Computed values

[r²SCAN+rVV10] Cu₂Mg₂Hg₃CdGa₂Te₁₀ in C2: volume = 31.2 Å³ per atom
[DFT-r2SCAN] Gd3NiSb3 in Imm2: formation energy = -1.16 eV per atom
[DFT-HSE06] Cs4K2Ti2O7 in P21/c: calculated least direct gap = 5.03 eV, calculated band gap with spin-orbit coupling = 5.03 eV
[HSE06, with r²SCAN's spin-orbit correction] chalcopyrite LiInTe2 in I-42d, wavelength: 470, thickness: 400, diameter: 20, bias: 0.8, gap: HSE06, bands: semilocal: calculated band gap in the photodiode = 2.04 eV